Simulation summary

α-Al2O3 (R-3c), C on O's site next to a vacancy of O, charge +1, spin 1/2, about C1 symmetry / r²SCAN on HSE06 geometries / combined contribution of all aluminum atoms to the net spin magnetisation: 0.08 electrons / combined contribution of all carbon atoms to the net spin magnetisation: 0.75 electrons / combined contribution of all oxygen atoms to the net spin magnetisation: 0.17 electrons